DFT results

formula; case; method; remark; result
an isolated pair of neutral B and La atoms; lowest electronic state found, spin-unrestricted; scalar-relativistic LDA; unlike r2SCAN's; "net number of unpaired electrons at 0.15 Å 0.00; net number of unpaired electrons at 2 Å 0.00"
Al–Hg pair (neutral atoms, isolated); lowest electronic state found, unrestricted calculation; scalar-relativistic LDA; unlike r2SCAN's; net number of unpaired electrons at 1.2 Å 1
an isolated pair of neutral Ca and Ir atoms; lowest electronic state found, spin-unrestricted; scalar-relativistic r2SCAN; -; "net number of unpaired electrons at 1.3 Å 1; net number of unpaired electrons at 1.4 Å 1; net number of unpaired electrons at 1.5 Å 1; net number of unpaired electrons at 1.6 Å 1; net number of unpaired electrons at 1.8 Å 1; net number of unpaired electrons at 2 Å 1"
Mo–Ta pair (neutral atoms, isolated); lowest electronic state found, unrestricted calculation; scalar-relativistic r2SCAN; -; "net number of unpaired electrons at 1.4 Å 1; net number of unpaired electrons at 1.5 Å 1; net number of unpaired electrons at 1.6 Å 1; net number of unpaired electrons at 1.8 Å 1"
C–Hf pair (neutral atoms, isolated); lowest electronic state found, unrestricted calculation; scalar-relativistic CCSD(T); "less sure, as one determinant describes the pair poorly; unlike r2SCAN's"; net number of unpaired electrons at 1.1 Å 0.00
Kr–Ru pair (neutral atoms, isolated); lowest electronic state found, unrestricted calculation; scalar-relativistic r2SCAN; -; "net number of unpaired electrons at 2.6 Å 4; net number of unpaired electrons at 2.8 Å 4; net number of unpaired electrons at 3 Å 4; net number of unpaired electrons at 3.25 Å 4"
S–Sc pair (neutral atoms, isolated); lowest electronic state found, unrestricted calculation; scalar-relativistic ωB97M-V; unlike r2SCAN's; net number of unpaired electrons at 1.2 Å 1
B–Mg pair (neutral atoms, isolated); lowest electronic state found, unrestricted calculation; scalar-relativistic r2SCAN; spin-contaminated, so the true ground state's may differ; "net number of unpaired electrons at 2 Å 1; net number of unpaired electrons at 2.2 Å 1"